{"formula": "Ba₂SrAu₃In₉", "sg": "Fmm2", "xc": "r²SCAN", "E_form [eV per atom]": -0.6}
{"formula": "TaMo2S3Se3", "sg": "Cm", "xc": "LDA", "D(E) averaged from about 0.4 eV below to about 0.4 eV above E_F [states/eV per atom]": 0.379}
{"formula": "Mo₂CoRh₃Cu₂", "sg": "C222", "xc": "r²SCAN", "bulk modulus K [GPa]": 261}
{"formula": "In3P2As", "sg": "P63mc", "case": "neutral P vacancy (site 1 of 2), 36-atom cell, from the pure elements", "xc": "r²SCAN", "E_form [eV]": 2.9}
{"formula": "Sn2S3Se", "sg": "P-1", "xc": "rVV10", "calculated direct band gap [eV]": 0.552}
{"formula": "Fe₄Pt₃Pd₂", "sg": "C2/m", "xc": "PBEsol", "E_form [eV per atom]": -0.1}
{"formula": "Mg₅S₄Se", "sg": "I4/mmm", "xc": "PBEsol", "directionally averaged hole effective mass (harmonic mean) [m_e]": 0.461, "shear modulus (VRH average) [GPa]": 52.38, "Young's modulus (Voigt–Reuss–Hill average) [GPa]": 127.6, "C11 [GPa]": 145.1, "C12 [GPa]": 41.35}
{"formula": "CdHg₂SeTe₂(100)", "sg": "Cmc2₁", "case": "20.2 Å film", "xc": "HISS+SOC", "calculated E_g [eV]": 1.1}
{"formula": "Zn3PBrI2", "sg": "Pm", "case": "neutral I vacancy (3-fold site), 28-atom cell, from the pure elements", "xc": "r2SCAN+D3(BJ)-ATM", "E_form [eV]": 3.4}
{"formula": "TlCoCl3", "sg": "P63/mmc", "case": "neutral Co vacancy, 30-atom cell", "xc": "HISS", "calculated widest band gap in the vicinity of the Fermi level [eV]": 3.701, "calculated E_LUMO − E_HOMO [eV]": 0.051, "net magnetic moment of the simulation cell (spin only) [Bohr magnetons]": 13, "largest local magnetic moment (spin contribution) [Bohr magnetons]": 2.650}
{"formula": "Sc₂PBi", "sg": "R3̄m", "case": "neutral phosphorus vacancy defect (Vac_P), 28-atom cell", "xc": "r²SCAN", "average outward movement of the atoms coordinating the defect site [Å]": 0.132, "maximum host-atom displacement Δr_max [Å]": 0.136}
{"formula": "eta-Ti₄Ni₂O", "case": "oxygen-site fluorine (F_O), 1 in 4", "xc": "HSE06", "D(E) averaged from about 0.4 eV below to about 0.4 eV above E_F [states/eV per atom]": 0.350, "spin polarization near the Fermi level [%]": 19.73, "net magnetic moment of the simulation cell (spin only) [Bohr magnetons]": 14.47, "largest local magnetic moment (spin contribution) [Bohr magnetons]": 0.618}